First-principles data

Formula	Space group	System	Theory	Remark	Result
clean Pd(111)	-	surface Pd atom (bonded to H and 9 Pd; level with the adsorbate-free surface's top heavy atom; one of 3 alike) beside reacted SiHMe3 (split into C3H9Si (on Pd) and H (on Pd)), 0.95 nm⁻² coverage	PBEsol ΔSCF on r2SCAN+rVV10 geometries	its lab check passed, but had no case like this; other products may be lower	Pd 3d5/2 core-level binding energy relative to EF (calibrated against one experimental peak) 335.03 eV; Pd 3d5/2 binding energy shift relative to the substrate peak -0.06 eV
Ag diffusion in the Rh bulk	-	-	PBEsol	the same calculation in r2SCAN missed its lab check	migration energy of the substitutional silver–rhodium vacancy complex 1.98 eV
Cl-terminated Si0.5Ge0.5(100)-(2×1) with one Cl per dimer atom	-	etch step (*Si)GeCl3 + *Si-Cl → *Si-*Si + GeCl4(g), where the two that stay were already bonded before the step (GeCl4 leaving, with a neighbour's Cl; once the site has reacted with 2 HCl), initial d(Ge-Cl) = 2.15, 2.16, 2.16 Å and d(Ge-Si) = 2.45 Å at the reacting Ge, 2.45 Å bond broken, cell area 1.22 nm²	r2SCAN+rVV10	not checked against measurements; includes the strain of a crowded layer; may include the relief of strain in an etched pit; one random arrangement of the alloy	reaction energy with the products still on the surface, before desorption 1.36 eV
zinc-blende ZnSe	-	Pb-on-Zn substitution, spin state with total moment 0 μB for defect charge +2 and 1 μB for defect charge +1	DD-r2SCAN	-	ΔQ in the one-dimensional configuration coordinate diagram (+2/+1) 2.67 amu^½ Å; max. atomic displacement, +2/+1 0.12 angstrom
zirconium disilicide	Cmcm	Rh diffusion by exchange with a vacancy, substitutional on the Si site, bound to V_Si, lattice parameters c < a < b	optB86b-vdW on r2SCAN geometries	not checked against measurements; activation energies built on it missed their lab check	migration barrier within the (010) plane 1.37 eV; upper limit on the migration energy for diffusion in all three dimensions 2.14 eV; highest saddle-point energy for solute jumps, relative to the most stable solute–vacancy pair 1.40 eV
amorphous In-Ga-Zn-O (In:Ga:Zn = 2:1:1)	-	Zn atom (bonded to 4 O; 3.65 Å from the defect) at an O vacancy (charge 0; the missing O was bonded to 2 In, 1 Ga and 1 Zn; nearest metals Ga at 2.2 Å, Zn at 2.2 Å, In at 2.3 Å, In at 2.6 Å and In at 3.0 Å)	r2SCAN	not checked against measurements; a learned potential made the glass; includes a lasting rearrangement of the glass; with the core hole its sign may differ	Zn 1s BE shift (initial state only) vs. mean Zn BE of the defect-free film 0.84 eV; change in the atom's initial-state Zn 1s binding energy on introducing the defect 0.69 eV
monoclinic HfO2	P21/c	N on O's site next to interstitial Li, charge +1, spin 1/2, on the O site with 3 Hf at a mean 2.08 Å, about C1 symmetry, nucleus: O with 3 Hf at 2.05 to 2.14 Å, 2.81 Å from the atom with the most spin	r2SCAN on HSE06 geometries	this charge is never the stable one; in a test radical the isotropic part was over 25% off the all-electron value	isotropic hyperfine parameter a for ¹⁷O -11.1 MHz; ¹⁷O anisotropic HFCC A_aniso (A∥ = A_iso + 2A_aniso) -6.33 MHz
amorphous In-Ga-Zn oxide (In:Ga:Zn = 4:1:1)	-	O atom (bonded to 4 In; 2.68 Å from the defect) at an O vacancy (charge 0; the missing O was bonded to 4 In; nearest metals In at 2.0 Å, In at 2.1 Å, In at 2.5 Å, In at 2.7 Å and Ga at 3.4 Å)	r2SCAN	not checked against measurements; a learned potential made the glass; with the core hole its sign may differ	O 1s BE shift (initial state only) vs. mean O BE of the defect-free film 0.24 eV; change in the atom's initial-state O 1s binding energy on introducing the defect 0.31 eV
hexagonal gallium(III) nitride	-	Zn-on-Ga substitution paired with a Be-on-Ga substitution, charge -1, spin 1/2, about C1 symmetry, nucleus: Ga with 4 N at 1.94 to 1.95 Å, 1.95 Å from the atom with the most spin	PBEsol on HSE06 geometries	-	⁶⁹Ga quadrupole coupling constant 6.86 MHz; spin-up minus spin-down electron count in the atom's Voronoi cell -0.001 electrons
wurtzite zinc(II) oxide	P6_3mc	Na-on-Zn substitution paired with a Li-on-Zn substitution, charge -1, spin 1/2, about C1 symmetry, nucleus: Zn with 4 O at 1.95 to 1.99 Å, 4.7 Å from the atom with the most spin	r2SCAN on HSE06 geometries	the isotropic part lacks core polarization	a_iso(⁶⁷Zn) -5.67 MHz; ⁶⁷Zn anisotropic hyperfine constant b (A∥ = a + 2b) 1.41 MHz
wurtzite-phase AlN in which 12.5% of the cations are replaced by magnesium and 12.5% by zirconium, with the substituents filling entire cation columns along the polar axis	-	zero stress, Al36Mg6Zr6N48 supercell, homogeneous polarization switching via the layered hexagonal phase	HSE06 on r2SCAN+rVV10 geometries	-	computed band-gap energy (at the transition state) 3.04 eV
alpha-aluminum oxide	-	Zn-on-Al substitution paired with a Mg-on-Al substitution, charge -1, spin 1/2, about C1 symmetry, nucleus: Zn with 6 O at 1.92 to 2.13 Å, part of the defect, 2.08 Å from the atom with the most spin	PBEsol on HSE06 geometries	HSE06, which gave the structure, may spread the hole too far	⁶⁷Zn quadrupolar coupling constant CQ 26.9 MHz; spin-up minus spin-down electron count in the atom's Voronoi cell 0.126 electrons